DFT results

Zr2FeSb (space group P21/m)
functional: r2SCAN
electrons per atom (filled shells, Sb 5p): 3.7
band centre from the Fermi level (filled shells, Sb 5p): -3.69 eV

Au2InGa (space group P21/m)
functional: r2SCAN
electrons per atom (filled shells, Au 5d): 9.6
band centre from the Fermi level (filled shells, Au 5d): -5.10 eV
electrons per atom (filled shells, In 5s): 1.3
band centre from the Fermi level (filled shells, In 5s): -5.23 eV
electrons per atom (filled shells, In 5p): 2.0
band centre from the Fermi level (filled shells, In 5p): -3.82 eV